HCl/α-quartz SiO2(0001) (9.7 F nm⁻²), coverage 0.70 per nm², intact by rev-vdW-DF2//r2SCAN+rVV10 (remark: not checked against measurements) → adsorption energy (negative if bound) -0.16 eV
wurtzite-structure AlN containing 8.33 at.% boron and 8.33 at.% gadolinium relative to total cations, stress-free, one quasi-random Al40B4Gd4N48 cell, single domain by DFT-PBEsol (remark: not checked against measurements) → elastic modulus C11 299 GPa, elastic modulus C12 115 GPa, elastic modulus C13 117 GPa, elastic modulus C33 304 GPa, elastic modulus C44 92 GPa